Simulation summary

compound & system & functional & remark & result \\
\hline
amorphous In-Ga-Zn oxide (In:Ga:Zn = 4:2:3) & In atom (bonded to 5 O at 2.05 to 2.35 Å), defect-free, quenched sample 6 & r2SCAN with semicore states & such values missed their lab check, which had only other elements; a learned potential made the glass & quadrupole coupling C_Q of ¹¹⁵In -226 MHz \\
a-In–Ga–Zn–O with cation ratio In:Ga:Zn = 2:1:3 & In atom (bonded to 6 O; 3.05 Å from the defect) at interstitial H (charge -1; as H on metal; nearest metals Zn at 1.7 Å, In at 2.0 Å, Zn at 3.0 Å, In at 3.0 Å and Zn at 3.5 Å) & DFT (r2SCAN) & such values missed their lab check, which had only other elements; a learned potential made the glass; usually not the lowest form at this charge & quadrupole coupling C_Q of ¹¹⁵In -312 MHz; field-gradient asymmetry η 0.48 \\